Calculations on silver indium sulfide (110) on copper indium diselenide (110), coincidence cell 2 with r²SCAN+rVV10 with HSE06 band edges (remark: not checked against measurements) yield a hole barrier from AgInS2 into CuInSe2 of -0.61 eV and an electron barrier from CuInSe2 into AgInS2 of 0.10 eV. With r²SCAN+rVV10 with HSE06 band edges, we obtain for tantalum pentoxide (100) on potassium phosphide (0001) a hole barrier from Ta2O5 into K3P of -4.22 eV and an electron barrier from K3P into Ta2O5 of -0.40 eV.